First-principles data

Formula  Space group  Method  Result
TiPdNiGa  F4̄3m  r²SCAN+rVV10  density of states within about 0.2 eV of the Fermi level 0.789 states/eV per atom; mean Fermi velocity 3.023 10⁵ m/s
MnPd4Cu4  I4/mmm  HSE06  density of states within about 0.2 eV of the Fermi level 0.248 states/eV per atom; spin polarisation near the Fermi level -7.71 %; largest spin moment on one atom 4.268 μB